Simulation summary

| formula | symmetry | method | result |
|---|---|---|---|
| NbOCl2 | C2/m, no. 12 | r2SCAN+rVV10 | energy above hull 0.0 meV/atom; cohesive energy 5.19 eV/atom; density 3.73 g/cm³ |
| Tl4SrU3O12 | Im-3m, no. 229 | r2SCAN meta-GGA | energy above hull 7 meV/atom; cohesive energy 5.65 eV/atom; density 8.94 g/cm³; formation energy with spin-orbit coupling -2.615 eV/atom |
| RhPtAl | Pnma | r2SCAN meta-GGA | log moment slope with log volume 3.27; hydrostatic bulk modulus 225 GPa |
| SrRhIn2Al2 | Pmma, no. 51 | r2SCAN meta-GGA | nearest neighbours (Rh–Al) 2.38 Å; nearest neighbours (Rh–In) 2.85 Å; nearest neighbours (Sr–Al) 3.31 Å |
| TbIr2Ge2 | P4/nmm, no. 129 | r2SCAN meta-GGA | states at the Fermi level 0.45 per eV per atom |
| ZrFeNiAl | F-43m, no. 216 | r2SCAN meta-GGA | shear modulus 74.8 GPa; Young's modulus 191 GPa; Poisson ratio 0.28; density 6.79 g/cm³; hydrostatic bulk modulus 143 GPa; universal anisotropy index 0.02 |
| Y3Pd4 | R-3, no. 148 | r2SCAN meta-GGA | elastic constant (C11) 128 GPa; elastic constant (C12) 86.7 GPa; elastic constant (C13) 78.4 GPa; elastic constant (C33) 156 GPa; elastic constant (C44) 29.3 GPa; elastic constant (C14) 1.9 GPa |
| Te2SO7 | Pmn21 | r2SCAN+rVV10 shifted to the HSE06 gap | refractive index at long wavelengths 1.96; electronic permittivity 3.83; refractive index at 589 nm 2.00; birefringence at long wavelengths 0.042; birefringence at 589 nm 0.043; Abbe number 29 |
| HfP2S8 | C2/m, no. 12 | r2SCAN+rVV10 | nearest neighbours (P–S) 2.01 Å; nearest neighbours (S–S) 2.10 Å; nearest neighbours (Hf–S) 2.52 Å |
| NaBiCl4 | C2/c, no. 15 | r2SCAN+rVV10 | nearest neighbours (Bi–Cl) 2.59 Å; nearest neighbours (Na–Cl) 2.78 Å |
| RhSn | P63/mmc, no. 194 | r2SCAN meta-GGA | shear modulus 47.3 GPa; Young's modulus 128 GPa; Poisson ratio 0.36; density 9.66 g/cm³; hydrostatic bulk modulus 147 GPa; universal anisotropy index 3.4 |
| BaHgZnF6 | P312, no. 149 | r2SCAN meta-GGA | electron mass (in the ab plane) 0.67 m_e; electron mass (along c) 0.82 m_e |